Calculated properties

compound, system, theory, remark, charge transition level (CTL) +1/0 with the β-Ga2O3 VBM set to zero [eV]
N on O's site with added H near the interface of amorphous Al2O3 on β-Ga2O3(-201), 1.1 Å into the β-Ga2O3 from interface 1, r2SCAN, one site in one model; a metastable level in HSE06; the passivant doesn't stay bonded at the defect; its depth differs with its charge; the same calculation in HSE06 missed its lab check, 0.34